DFT results

At the r2SCAN level, Sc2HfIn (space group P4/mmm) shows a c13 of 68.80 GPa, a c33 of 93.65 GPa, a c44 of 82.92 GPa, a ν (Hill average) of 0.254, a longitudinal sound velocity vl (polycrystalline) of 4.479 km s⁻¹ and a transverse acoustic velocity vT in polycrystalline form of 2.572 km s⁻¹.

According to PBEsol, La2FeIr4Pb3 (space group P-4m2) has a c13 of 120.4 GPa, a c33 of 175.4 GPa, a c44 of 20.07 GPa, a largest on-site spin moment of 2.907 μ_B, a ν (Hill average) of 0.419 and a longitudinal sound velocity vl (polycrystalline) of 3.429 km s⁻¹.

According to PBEsol+D3(BJ), CaCdOS (space group P63mc) has a c13 of 57.88 GPa, a c33 of 113.8 GPa, a c44 of 30.27 GPa, a ν (Hill average) of 0.328, a longitudinal sound velocity vl (polycrystalline) of 5.163 km s⁻¹ and a transverse acoustic velocity vT in polycrystalline form of 2.612 km s⁻¹.

At the r2SCAN+D3(BJ) level, Sr3Bi2Se4Te2 (space group R-3m) shows a c13 of 22.05 GPa, a c33 of 45.31 GPa, a c44 of 24.42 GPa and a ν (Hill average) of 0.238.

According to PBEsol, TiScBr6 (space group R-3) has a c13 of 18.31 GPa, a c33 of 61.19 GPa, a c44 of 27.63 GPa, a largest on-site spin moment of 0.853 μ_B, a ν (Hill average) of 0.178 and a longitudinal sound velocity vl (polycrystalline) of 3.496 km s⁻¹.

At the PBEsol level, InGa2Al3P6 (space group R3) shows a c13 of 40.86 GPa, a c33 of 168.9 GPa, a c44 of 35.82 GPa, a ν (Hill average) of 0.273, a calculated Vickers hardness (empirical relation) of 6.661 GPa and a longitudinal sound velocity vl (polycrystalline) of 6.424 km s⁻¹.

At the r2SCAN level, Pt2Cu2Mn (space group R-3m) (in the unit cell of Pt2Cu2Al) shows a c13 of 122.9 GPa, a c33 of 301.4 GPa, a c44 of 58.55 GPa, a largest on-site spin moment of 3.816 μ_B, a ν (Hill average) of 0.332 and a longitudinal sound velocity vl (polycrystalline) of 4.520 km s⁻¹.

At the r2SCAN+D3(BJ) level, 1T-vanadium disulfide shows a c13 of 15.89 GPa, a c33 of 50.03 GPa, a c44 of 17.27 GPa and a ν (Hill average) of 0.207.

According to PBEsol, Mn4FePtCo4 (space group P4mm) has a c13 of 189.2 GPa, a c33 of 285.9 GPa, a c44 of 145.3 GPa, a largest on-site spin moment of 2.736 μ_B, a ν (Hill average) of 0.306 and a longitudinal sound velocity vl (polycrystalline) of 5.850 km s⁻¹.

At the r2SCAN level, LaZnSi (space group P-6m2) shows a c13 of 41.15 GPa, a c33 of 126.4 GPa, a c44 of 61.22 GPa, a ν (Hill average) of 0.193, a longitudinal sound velocity vl (polycrystalline) of 5.320 km s⁻¹ and a transverse acoustic velocity vT in polycrystalline form of 3.283 km s⁻¹.

At the r2SCAN level, KHBr2 (space group R-3m) shows a c13 of 9.85 GPa, a c33 of 22.87 GPa, a c44 of 0.70 GPa, a ν (Hill average) of 0.445, a longitudinal sound velocity vl (polycrystalline) of 2.294 km s⁻¹ and a transverse acoustic velocity vT in polycrystalline form of 0.725 km s⁻¹.

At the PBEsol level, K2CaTa2O7 (space group I4/mmm) shows a c13 of 42.93 GPa, a c33 of 138.1 GPa, a c44 of 33.79 GPa, a ν (Hill average) of 0.262, a longitudinal sound velocity vl (polycrystalline) of 5.666 km s⁻¹ and a transverse acoustic velocity vT in polycrystalline form of 3.218 km s⁻¹.

According to vdW-DF-cx, TiS (titanium monosulfide) (space group P-6m2) has a c13 of 97.78 GPa, a c33 of 346.8 GPa, a c44 of 153.8 GPa, a ν (Hill average) of 0.214, a longitudinal sound velocity vl (polycrystalline) of 8.069 km s⁻¹ and a transverse acoustic velocity vT in polycrystalline form of 4.869 km s⁻¹.

According to r2SCAN, Cs2SiCl5Br (space group I4mm) has a c13 of 8.70 GPa, a c33 of 17.36 GPa, a c44 of 7.79 GPa, a ν (Hill average) of 0.272, a longitudinal sound velocity vl (polycrystalline) of 2.526 km s⁻¹ and a transverse acoustic velocity vT in polycrystalline form of 1.413 km s⁻¹.

According to PBEsol, Na2CdGeS4 (space group I-42m) has a c13 of 29.67 GPa, a c33 of 64.15 GPa, a c44 of 1.93 GPa and a ν (Hill average) of 0.418.

At the r2SCAN level, NbMoN2 (space group P-6m2) shows a c13 of 213.4 GPa, a c33 of 736.0 GPa, a c44 of 165.4 GPa, a ν (Hill average) of 0.263, a longitudinal sound velocity vl (polycrystalline) of 8.412 km s⁻¹ and a transverse acoustic velocity vT in polycrystalline form of 4.770 km s⁻¹.

According to PBEsol, PtSi (space group P63/mmc) has a c13 of 125.8 GPa, a c33 of 454.3 GPa, a c44 of 75.41 GPa, a ν (Hill average) of 0.368, a longitudinal sound velocity vl (polycrystalline) of 4.846 km s⁻¹ and a transverse acoustic velocity vT in polycrystalline form of 2.212 km s⁻¹.

At the PBEsol level, La2NAs (space group P4/mmm) shows a c13 of 37.81 GPa, a c33 of 188.8 GPa, a c44 of 41.37 GPa, a ν (Hill average) of 0.248, a longitudinal sound velocity vl (polycrystalline) of 4.982 km s⁻¹ and a transverse acoustic velocity vT in polycrystalline form of 2.886 km s⁻¹.

At the LDA level, CsNa2Cl3 (space group P-3m1) shows a c13 of 22.33 GPa, a c33 of 45.35 GPa, a c44 of 21.44 GPa, a ν (Hill average) of 0.289, a longitudinal sound velocity vl (polycrystalline) of 3.761 km s⁻¹ and a transverse acoustic velocity vT in polycrystalline form of 2.050 km s⁻¹.

According to PBEsol, LuAuAg (space group I4mm) has a c13 of 80.75 GPa, a c33 of 204.6 GPa, a c44 of 48.61 GPa, a ν (Hill average) of 0.321, a longitudinal sound velocity vl (polycrystalline) of 3.540 km s⁻¹ and a transverse acoustic velocity vT in polycrystalline form of 1.817 km s⁻¹.

According to r2SCAN, Sc3Mn2Ag (space group P4/mmm) (remark: doubtful: it relaxed to a cell whose proportions differ from the given one's by over 8%) has a c13 of 56.14 GPa, a c33 of 95.67 GPa, a c44 of 43.52 GPa, a largest on-site spin moment of 3.950 μ_B, a ν (Hill average) of 0.303 and a longitudinal sound velocity vl (polycrystalline) of 4.669 km s⁻¹.

According to r2SCAN, Al4GeSb2Se (space group I-42m) has a c13 of 41.99 GPa, a c33 of 90.24 GPa, a c44 of 42.37 GPa, a ν (Hill average) of 0.257, a longitudinal sound velocity vl (polycrystalline) of 5.110 km s⁻¹ and a transverse acoustic velocity vT in polycrystalline form of 2.921 km s⁻¹.

According to HSEsol, VFeGa (space group I4mm) has a c13 of 172.0 GPa, a c33 of 284.4 GPa, a c44 of 63.76 GPa, a ν (Hill average) of 0.320, a longitudinal sound velocity vl (polycrystalline) of 6.463 km s⁻¹ and a transverse acoustic velocity vT in polycrystalline form of 3.326 km s⁻¹.

At the SG4 level, MgB2GeN4 (space group I-42m) shows a c13 of 174.9 GPa, a c33 of 466.7 GPa, a c44 of 166.7 GPa, a ν (Hill average) of 0.259, a longitudinal sound velocity vl (polycrystalline) of 10.12 km s⁻¹ and a transverse acoustic velocity vT in polycrystalline form of 5.773 km s⁻¹.